| crystal | space group | case | method | remark | result |
|---|---|---|---|---|---|
| BN | F-43m | interstitial B, net spin 1 μB at charge 0 and 0 μB at charge -1 | HSE06 | such values missed their lab check | relaxation energy in charge state 0, from the equilibrium geometry of charge state -1 0.51 eV; S_HR in charge state 0, from the geometry of charge state -1 3.7; accepting-mode phonon energy ħΩ for charge state 0, along the 0/-1 configuration coordinate 130 meV; relaxation energy in charge state -1, from the equilibrium geometry of charge state 0 0.50 eV; S_HR in charge state -1, from the geometry of charge state 0 3.6; accepting-mode phonon energy ħΩ for charge state -1, along the 0/-1 configuration coordinate 130 meV |
| 1 ML H(fcc)/Ru(0001) | - | Si atom (bonded to 2 H and 2 N, and to 2 Ru of the surface) of intact adsorbed SiH2(NHtBu)2, coverage 0.63 per nm² | PBEsol ΔSCF on r2SCAN+rVV10 geometries | not checked against measurements; at best metastable, as a reacted form is lower | core-level Si 2p3/2 binding-energy shift (relative to Si bonded to 2 H and 2 N in gaseous SiH2(NHtBu)2, after adding the adsorbate-free surface's work function) -0.50 eV |
| gas-phase dissociative electron attachment e⁻ + VPhCl3 → VPhCl2⁻ + Cl | - | - | ωB97M-V//ωB97X-D3(BJ) | not checked against measurements; far from the other functionals | thermodynamic threshold (T = 0 K) 0.61 eV |
| Nb2N | P-31m | Ca migration by the vacancy mechanism, on Nb's site, paired with a vacancy of Nb, rich limits set by the pure elements or spontaneous vacancies, ignoring other compounds | RPBE on r2SCAN geometries | the same calculation in r2SCAN missed its lab check; diffusion in real samples may be far faster | diffusion activation energy at the equilibrium vacancy concentration under Nb-rich conditions 5.72 eV; diffusion activation energy at the equilibrium vacancy concentration under N-rich conditions 4.50 eV |